Simulation summary

| Formula | Symmetry | System | Functional | Vacancy-induced change in total magnetic moment [μB] |
|---|---|---|---|---|
| F8 H2 Mn5 | #109 | neutral hydrogen monovacancy (VH) | r2SCAN+U | 1 |